At the r2SCAN level, a (112)-oriented surface of ZrMnGe (Pnma) shows a WF of 4.1 eV. According to PBEsol+DMFT at 600 K with a fixed double counting, paramagnetic, Mo₂CrB₂ (P4/mbm) (double counting: fixed, kelvin: 600) has an Eg (DMFT, paramagnetic) of 0.0 eV, a DMFT mass enhancement of 1.30, a DMFT Sommerfeld coefficient Cel/T per formula unit of 9.7 mJ/(mol K²), a DMFT long-time local moment along one axis in the paramagnetic state, maximum over sites of 0.40 Bohr magnetons and a largest DMFT instantaneous local moment m_inst along the spin quantisation axis of 1.95 Bohr magnetons.